Computed values

Calculations on Al4Ga3InP6As2 in Cm with HSE06 hybrid DFT (remark: doubtful: it includes the strain energy of another functional's geometry) yield a mixing energy relative to Ga2Al2P3As and In2Al2P3As in the Amm2 structure of 8.176 meV atom⁻¹. With PET-OMAD-S (machine-learned potential), we obtain for Al2GaInP3As in Ima2 a mixing energy relative to Ga2Al2P3As and In2Al2P3As in the Amm2 structure of 6.255 meV atom⁻¹.